Calculated properties

CdScSe2 in P4/mmm by r2SCAN -> volume 22.2 A^3/atom
Ge9 Pb1 in I-4m2 by MACE-MPA-0 (machine-learned potential) -> volume 25.0 A^3/atom
C1 Ge3 Pb2 Sn2 in Pmm2 by MACE-MPA-0 (machine-learned potential) -> volume 26.6 A^3/atom
Mo1 Se3 Te1 W1 in Pm by r2SCAN+rVV10 -> volume 22.0 A^3/atom